amorphous SiO2 with 4.1 OH per nm², reaction O-H* + Si2Cl6 → O-Si(SiCl3)Cl2* + HCl, 1.45 nm² cell, gas at 10 Pa
functional: transition-state theory on HSE06-D3(BJ)//r2SCAN+rVV10
remark: r2SCAN+rVV10 missed its lab check on sticking probabilities; one patch of a glass that a learned potential made; the saddle may be that of another motion; the slab has a lower form
log10(r_net / s⁻¹) per site at 150 °C, competing reactions neglected: -1.8
log10(r_net / s⁻¹) per site at 250 °C, competing reactions neglected: -1.8
log10(r_net / s⁻¹) per site at 350 °C, competing reactions neglected: -1.8
log10(r_net / s⁻¹) per site at 450 °C, competing reactions neglected: -1.7